Calculated properties

PBE+D3(BJ) run on TaSnS4 (P2/m) finished: lattice constant a = 5.627 Å, lattice constant b = 3.514 Å, lattice constant c = 6.462 Å, density = 5.562 g/cm³, mean distance to the nearest neighbour = 2.488 Å, β of the conventional cell = 90.92 °
rev-vdW-DF2 run on Pt3SSe5 (P3m1, #156), Cr_Pt (site 2 of 3), 1 out of 12 finished: lattice constant a = 3.741 Å, lattice constant c = 14.95 Å, mean distance from the doped site to its 6 nearest neighbours = 2.487 Å, change in volume per atom = -0.124 %
r2SCAN run on Al5P3As2 (R3m), Ti substituting for Al (site 1 of 5), 1 in 15 finished: lattice constant a = 3.931 Å, lattice constant c = 48.34 Å, mean distance from the doped site to its 4 nearest neighbours = 2.471 Å, change in volume per atom = 0.734 %
rev-vdW-DF2 run on WMoSe2Te2 (P-6m2), P substituting for Se, 12.5% P finished: lattice constant a = 3.413 Å, lattice constant c = 13.40 Å, mean distance from the doped site to its 3 nearest neighbours = 2.447 Å, change in volume per atom = -1.516 %
r2SCAN run on Nb2CN (Imm2), B substituting for C, 12.5% B finished: lattice constant a = 3.011 Å, lattice constant b = 5.730 Å, lattice constant c = 5.219 Å, mean distance from the doped site to its 6 nearest neighbours = 2.274 Å, change in volume per atom = 0.711 %
PBE run on HfSiC2 (P3m1, #156) finished: lattice constant a = 3.377 Å, lattice constant c = 5.377 Å, density = 7.211 g/cm³, mean distance to the nearest neighbour = 1.957 Å, mean distance from Hf to its 4 nearest neighbours = 2.127 Å
PBE run on Ru3WO8 (P2/m, #10) finished: lattice constant a = 4.629 Å, lattice constant b = 3.059 Å, lattice constant c = 9.279 Å
PBE run on Sr2FeNiO6 (P4/mmm) finished: lattice constant a = 3.850 Å, lattice constant c = 7.642 Å, density = 5.654 g/cm³, mean distance to the nearest neighbour = 2.061 Å, mean distance from Ni to its 6 nearest neighbours = 1.933 Å
PBE run on PtAuSn8 (C222) finished: lattice constant a = 6.639 Å, lattice constant b = 11.76 Å, lattice constant c = 6.565 Å, density = 8.693 g/cm³, mean distance to the nearest neighbour = 2.843 Å, shortest distance between two atoms = 2.828 Å
PBEsol run on ZnAg (R-3m, #166) finished: lattice constant a = 2.841 Å, lattice constant c = 13.14 Å, density = 9.390 g/cm³, mean distance to the nearest neighbour = 2.737 Å, mean distance from Ag to its 12 nearest neighbours = 2.789 Å
PBEsol run on hcp Sc (P63/mmc, #194), Ti_Sc, 1 out of 36 finished: lattice constant a = 3.266 Å, lattice constant c = 5.068 Å, mean distance from the doped site to its 12 nearest neighbours = 3.155 Å, change in volume per atom = -0.953 %
PBEsol run on GaB2P3 (P3m1) finished: lattice constant a = 6.782 Å, lattice constant c = 8.515 Å